First-principles data

Compound	System	Theory	Singlet–triplet splitting ΔE_ST (triplet minus singlet, no ZPE) [eV]
gaseous ReO2Me	name: methyldioxorhenium	PBE0-D3(BJ)//ωB97X-D3(BJ)	0.07
gaseous RuBr(CO)2⁺	singlet, cation of: bromodicarbonylruthenium	ωB97M-V//ωB97X-D3(BJ)	0.32